DFT results

Formula  Symmetry  Case  Functional  Result
monoclinic HfO₂  -  Sc(Hf)-Ta(Hf) associate, spin-1/2 center with charge +1 and roughly C1 symmetry  PBEsol on HSE06 geometries  net spin magnetization summed over all Hf sites -0.04 electrons; net spin magnetization summed over all O sites 1.05 electrons; net spin magnetization summed over all Sc sites -0.01 electrons; net spin magnetization summed over all Ta sites 0.00 electrons
ordered Hf₀.₅Zr₀.₅O₂  Pc  W(Hf)-Y(Zr) associate, polar orthorhombic phase, Hf/Zr in alternating (001) planes, q = -1, S = 1, approx. C1 symmetry  r²SCAN on HSE06 geometries  net spin magnetization summed over all Hf sites 0.03 electrons; net spin magnetization summed over all O sites 0.43 electrons; net spin magnetization summed over all W sites 1.46 electrons; net spin magnetization summed over all Y sites 0.00 electrons; net spin magnetization summed over all Zr sites 0.07 electrons